Calculated properties

Calculations on a Sb(Hf) center in orthorhombic sodium lanthanum hafnium oxide NaLaHf2O6 (#44) (substitution level 1/8) with HSE06 yield a calculated width of the largest electronic gap close to EF of 3.223 eV and a calculated occupied-unoccupied gap of 0.000 eV.
Calculations on orthorhombic ordered Sn0.4Ge0.2Si0.4 (#44) with LDA yield a density of states N(E) averaged over approximately EF ± 0.4 eV of 0.084 states/eV per atom.
Calculations on a Zr(In) center in TiAl3-type InPd3 (#139) (substitution level 1/8) with r2SCAN+SOC yield a substitutional energy of -1.17 eV.
Calculations on the (0001) surface of hexagonal intermetallic Mg4In3 (#176) (10.6 Å thick) with PBEsol yield a work function of 3.75 eV.
With r2SCAN+SOC, we obtain for a neutral V(Zn) center (site 2 of 2) in tetragonal intermetallic MgIr4Zn2Ga (#123) (supercell size: 32 atoms) a density of states N(E) averaged over approximately EF ± 0.4 eV of 0.676 states/eV per atom.
With optPBE-vdW, we obtain for the (10-10) surface of hexagonal intermetallic Zr6GaBi2 (#189) (19.9 Å thick) a work function of 3.84 eV.
Calculations on monoclinic Hg3Se4Te2Zn3 (#8) with MACE-MPA-0 (machine-learned potential) yield a ΔEf of -0.40 eV/atom.
Calculations on a neutral O(i) center in monoclinic ordered Pb3CdSe0.5Te3.5 (#6) (relative to the pure elements, supercell of 32 atoms) with r2SCAN+rVV10 yield a formation energy of -0.67 eV.
With PBEsol, we obtain for monoclinic intermetallic Eu2Zn3In (#8) a degree of spin polarisation around EF of 73.15 %, a max. atomic spin moment ms of 6.804 Bohr magnetons and an alloy formation enthalpy from the Imma parent compounds EuIn2 and EuZn2 of 6.430 meV atom⁻¹.
Calculations on a Ge(Al) center in orthorhombic intermetallic La4AlSn3 (#25) (substitution level 1/4) with r2SCAN yield an a-axis length of 4.403 Å, a lattice parameter b of 4.816 Å, a lattice constant c of 11.92 Å, a mean distance between the dopant and its 2 nearest neighbours of 2.954 Å and a change in cell volume per atom of -0.595 %.
Calculations on LiAgHgSnS3Te (P1) with PET-OMAD-S+D3(BJ) (machine-learned potential) yield a transverse acoustic velocity vT in polycrystalline form of 1.577 km s⁻¹ and a Debye temperature ΘD from the average sound velocity of 183.6 K.
Calculations on monoclinic hafnium niobium telluride Hf2NbTe6 (#12) with r2SCAN (remark: doubtful: it includes the strain energy of another functional's geometry) yield a ΔEf of -0.79 eV/atom.
With HSE06, we obtain for a Si(Ge) center in tetragonal hafnium cobalt germanide HfCoGe (#129) (substitution level 1/8) a density of states N(E) averaged over approximately EF ± 0.4 eV of 0.442 states/eV per atom.
With LDA, we obtain for a neutral Mo(Si) center (10-fold site) in tetragonal molybdenum silicide Mo3Si4 (#139) (supercell size: 35 atoms) a density of states N(E) averaged over approximately EF ± 0.4 eV of 0.334 states/eV per atom.
With r2SCAN+D4, we obtain for rhombohedral intermetallic Au3Al2 (#166) a density of states N(E) averaged over approximately EF ± 0.2 eV of 0.292 states/eV per atom.
Calculations on a Si(Ga) center (site 3 of 7) in rhombohedral As4Ga7P2Sb (#160) (substitution level 1/21) with r2SCAN (remark: doubtful) yield a substitutional energy of 1.35 eV.
With GW (G₀W₀@r2SCAN), we obtain for a Ni(Au) center (site 2 of 2) in orthorhombic thallium gold sulfide Tl2Au4S3 (#59) (substitution level 1/16) a calculated width of the largest electronic gap close to EF of 0.761 eV and a calculated occupied-unoccupied gap of 0.761 eV. Experiment gives undoped Tl2Au4S3 (phase not stated) a band gap of 1.63 eV (direct).
Calculations on orthorhombic CuScSeSrTe2 (#63) with r2SCAN+D3(BJ)-ATM+SOC yield a calculated Eg of 0.43 eV.
With OFR2, we obtain for Cr substituting for Ca in CaGe2O5 (P-1) (1 in 4) (remark: doubtful: it includes the strain energy of another functional's geometry) a substitutional energy of 4.57 eV.
Calculations on the (11-20) surface of trigonal niobium carbide Nb2C (#164) (4.7 Å thick) with optB88-vdW yield a density of states N(E) averaged over approximately EF ± 0.2 eV of 0.900 states/eV per atom.
With r2SCAN+SOC, we obtain for Ta2WN3 (P-6m2) (remark: doubtful: it includes the strain energy of another functional's geometry) a ΔEf of -0.91 eV/atom.
With LDA, we obtain for the (110) surface of tetragonal intermetallic La2ScZn (#99) (5.0 Å thick) a work function of 3.27 eV.
Calculations on a (100) thin film of intermetallic MnPd2Ga (~8 Å thick ({110} of the parent tetragonal lattice)) with PBEsol yield an a-axis length of 3.955 Å, a lattice parameter b of 7.189 Å, a ⟨dNN⟩ of 2.617 Å and a z_max − z_min of the atomic positions of 6.096 Å.
Calculations on the (100) surface of VIr8Ni2 (C2/m) (13.0 Å film) with r2SCAN yield a density of states N(E) averaged over approximately EF ± 0.2 eV of 1.006 states/eV per atom.